Computed values

We ran r²SCAN + Landauer transport on O solute at the fcc Ir Σ5 (001) twist boundary (substitutional at Ir site, 1.35 solute atoms/nm²) (remark: this method missed its lab check on pure metals' clean boundaries; may not be converged) and found that its excess specific resistance relative to the clean boundary is 0.075 fΩ m², its area-normalized resistance is 0.679 fΩ m², its average electron reflection coefficient is 57.9 % and its Landauer conductance per unit area is 0.8533 ×10¹⁵ S/m².
When Mg substituting for Si at the (131) twin boundary in C54 TiSi2 (1.37 solute atoms per nm², with a the shortest axis and c the longest) is calculated with LAK + Landauer transport (remark: the same calculation in r2SCAN missed its lab check on pure metals' clean boundaries; may not be converged), the excess specific resistance relative to the clean boundary is -0.23 fΩ m², the area-normalized resistance is 1.67 fΩ m², the average electron reflection coefficient is 51.3 % and the Landauer conductance per unit area is 0.3062 ×10¹⁵ S/m².
We ran LAK + Landauer transport on Ni at the Σ19 (331)[1-10] symmetric-tilt GB of fcc Cu (substitutional at Cu site, 0.9 solute atoms/nm²) (remark: the same calculation in r2SCAN missed its lab check on pure metals' clean boundaries; the solute hardly binds there; the solute's site lies off the boundary plane; may not be converged) and found that its excess specific resistance relative to the clean boundary is 0.008 fΩ m², its area-normalized resistance is 0.272 fΩ m², its average electron reflection coefficient is 23.9 % and its Landauer conductance per unit area is 0.8784 ×10¹⁵ S/m².
We ran PBEsol + Landauer transport on the F-decorated Σ17 [001](530) symmetric tilt GB of bcc-Mo (at interstitial sites, 3.46 atoms nm⁻² of solute) (remark: the same calculation in r2SCAN missed its lab check on pure metals' clean boundaries; the solute changed the boundary's structure; may not be converged) and found that its excess specific resistance relative to the clean boundary is 0.106 fΩ m², its area-normalized resistance is 0.917 fΩ m², its average electron reflection coefficient is 53.2 % and its Landauer conductance per unit area is 0.5794 ×10¹⁵ S/m².
We ran LAK + Landauer transport on S at the Σ3 (111)[1-10] symmetric tilt grain boundary in bcc W (interstitial, 5.75 solute atoms per nm²) (remark: the same calculation in r2SCAN missed its lab check on pure metals' clean boundaries; the solute changed the boundary's structure; the functionals differ widely on the added resistance; may not be converged) and found that its excess specific resistance relative to the clean boundary is 0.34 fΩ m², its area-normalized resistance is 2.02 fΩ m², its average electron reflection coefficient is 59.8 % and its Landauer conductance per unit area is 0.2964 ×10¹⁵ S/m².
We ran PBEsol + Landauer transport on the Ni-decorated Σ7(321)/[-111] STGB in fcc-Rh (substitutional at Rh site, 3.7 solute atoms/nm²) (remark: the same calculation in r2SCAN missed its lab check on pure metals' clean boundaries; what a magnetic solute adds depends strongly on the functional; the functionals differ on the solute's moment; may not be converged; its magnetic state is unsure) and found that its excess specific resistance relative to the clean boundary is -0.048 fΩ m², its area-normalized resistance is 0.458 fΩ m², its average electron reflection coefficient is 51.3 % and its Landauer conductance per unit area is 1.118 ×10¹⁵ S/m².
We ran PBEsol + Landauer transport on Cu-for-Co substitution at the Σ9 (221)[1-10] STGB of fluorite-structured CoSi₂ (solute coverage of 0.79 nm⁻²) (remark: the same calculation in r2SCAN missed its lab check on pure metals' clean boundaries; may not be converged) and found that its excess specific resistance relative to the clean boundary is 0.050 fΩ m², its area-normalized resistance is 1.94 fΩ m², its average electron reflection coefficient is 61.5 % and its Landauer conductance per unit area is 0.3162 ×10¹⁵ S/m².
We ran LAK + Landauer transport on P at the Σ7 (0001) twist grain boundary in hcp Ru (substituting for Ru, 0.75 solute atoms per nm²) (remark: the same calculation in r2SCAN missed its lab check on pure metals' clean boundaries; may not be converged) and found that its excess specific resistance relative to the clean boundary is 0.004 fΩ m², its area-normalized resistance is 0.637 fΩ m², its average electron reflection coefficient is 51.9 % and its Landauer conductance per unit area is 0.8145 ×10¹⁵ S/m².